DFT results

| formula | system | theory | remark | Al-H bond length (charge state +2) [Å] | harmonic Al-H stretch wavenumber (charge state +2) [cm-1] | anharmonic Al-H stretch wavenumber (charge state +2) [cm-1] | harmonic Al-D stretch wavenumber (charge state +2) [cm-1] | anharmonic Al-D stretch wavenumber (charge state +2) [cm-1] |
|---|---|---|---|---|---|---|---|---|
| an O vacancy with added 2 H near the interface of Al2O3 on GaN(0001) | 4.8 Å into the amorphous Al2O3 from interface 1, the Ga face, (0001), of GaN against Al2O3 | r2SCAN | one site in one model; this method missed its lab check | 1.596 | 1852 | 1798 | 1333 | 1305 |